First-principles data

| formula | symmetry | theory | remark | theoretical bandgap energy [eV] |
|---|---|---|---|---|
| TlAlO2 | Fd-3m | DFT-HSE06 | - | 3.4 |
| KDyS2O8 | P-3m1 | DFT-HSE06 | 4f levels left out | 7.2 |
| CoZn2O3 | Cmc2_1 | DFT-r2SCAN | - | 0.2 |
| LiLaTe2 | P3m1 | DFT-HSE06 | - | 2.3 |
| Pa4CoHo2O14 | C2 | r2SCAN+U | 4f levels left out | 3.0 |
| Cs3Ag3Bi2 | P-3m1 | DFT-HSE06 | - | 1.7 |
| BeCuP | F-43m | DD-r2SCANH with spin-orbit coupling | - | 1.2 |
| GaZnMn | P4/nmm | DFT-r2SCAN | - | 0.0 |
| DyLuS3 | R3 | DFT-HSE06 | 4f levels left out | 3.1 |
| Au2RbCsI6 | I-4m2 | DFT-HSE06 | - | 0.7 |
| PdSBr | C2/m | DFT-HSE06 | - | 1.4 |
| PtBi2O2Se2 | Immm | HSE06+D3 | - | 1.0 |